DFT results

crystal  system  functional  remark  result
amorphous InGaZnO_x (In/Ga/Zn molar ratio 2/1/3)  Zn atom (bonded to 4 O at 1.90 to 2.04 Å), defect-free, quenched sample 3  DFT-r2SCAN  such values missed their lab check; a learned potential made the glass  ⁶⁷Zn NMR quadrupolar coupling parameter C_Q 22.5 MHz; quadrupolar asymmetry 0.57
gallium zinc oxide (amorphous, 2 Ga per 1 Zn)  Zn atom (bonded to 4 O; 3.74 Å from the defect) at interstitial H (charge -1; as H on metal; nearest metals Ga at 1.6 Å, Ga at 2.5 Å, Ga at 2.9 Å, Ga at 3.0 Å and Ga at 3.2 Å)  HSE06 on r2SCAN geometries  such values missed their lab check; a learned potential made the glass; usually not the lowest form at this charge  ⁶⁷Zn NMR quadrupolar coupling parameter C_Q 28.8 MHz
amorphous Ga-Zn oxide (Ga:Zn = 1:5)  Zn atom (bonded to 4 O; 3.32 Å from the defect) at an O vacancy holding one H (charge +1; as H on metal; the missing O was bonded to 2 Ga and 1 Zn; nearest metals Ga at 1.9 Å, Ga at 2.0 Å, Zn at 2.6 Å, Zn at 3.0 Å and Zn at 3.4 Å)  HSE06 on r2SCAN geometries  such values missed their lab check; a learned potential made the glass  ⁶⁷Zn NMR quadrupolar coupling parameter C_Q 25.9 MHz
indium zinc oxide (amorphous, 1 In per 2 Zn)  Zn atom (bonded to 4 O at 1.95 to 2.07 Å) (the lower in coupling of 2 such), defect-free, quenched sample 6  DFT-r2SCAN  such values missed their lab check; a learned potential made the glass; the sign means little, as η is near 1  ⁶⁷Zn NMR quadrupolar coupling parameter C_Q -16.0 MHz; quadrupolar asymmetry 0.97
indium zinc oxide (amorphous, 1 In per 3 Zn)  Zn atom (neighbours O at 1.87, 1.89 and 1.90 Å; nearest metal Zn at 2.72 Å; 3.52 Å from the defect) at interstitial H (charge +1; as a hydroxyl; nearest metals Zn at 2.3 Å, Zn at 2.5 Å, In at 2.6 Å, In at 2.9 Å and Zn at 2.9 Å)  HSE06 on r2SCAN geometries  such values missed their lab check; a learned potential made the glass; includes a lasting rearrangement of the glass  ⁶⁷Zn NMR quadrupolar coupling parameter C_Q 55.6 MHz; quadrupolar asymmetry 0.24
a-InGaZnO₄ cooled at a rate of 3 × 10¹² K/s  Zn atom (bonded to 4 O; 3.30 Å from the defect) at an O vacancy (charge +2; the missing O was bonded to 2 In and 2 Zn; nearest metals Zn at 2.1 Å, In at 2.2 Å, In at 2.3 Å, Zn at 2.5 Å and Ga at 2.7 Å)  HSE06 on r2SCAN geometries  such values missed their lab check; a learned potential made the glass; includes a lasting rearrangement of the glass  ⁶⁷Zn NMR quadrupolar coupling parameter C_Q 21.2 MHz
amorphous In-Zn oxide (In:Zn = 2:1)  Zn atom (bonded to 4 O at 1.90 to 2.09 Å) (the higher in coupling of 2 such), defect-free, quenched sample 7  DFT-r2SCAN  such values missed their lab check; a learned potential made the glass  ⁶⁷Zn NMR quadrupolar coupling parameter C_Q -21.0 MHz; quadrupolar asymmetry 0.86
amorphous InGaZnO_x (In/Ga/Zn molar ratio 5/1/6)  Zn atom (bonded to 3 O; to 4 O without the defect; 1.67 Å from the defect) at an O vacancy with one H 2.7 Å away (charge -1; as H on metal; the missing O was bonded to 1 In, 1 Ga and 1 Zn; the metals nearest to the vacant site are Ga at 1.6 Å, Zn at 1.7 Å, In at 2.3 Å, Zn at 3.2 Å and Zn at 3.7 Å)  DFT-r2SCAN  such values missed their lab check; a learned potential made the glass; it may ionize in a larger cell; metals trap two of the electrons, and in HSE06 such forms are almost never as stable as charge +1  ⁶⁷Zn NMR quadrupolar coupling parameter C_Q 10.4 MHz; quadrupolar asymmetry 0.77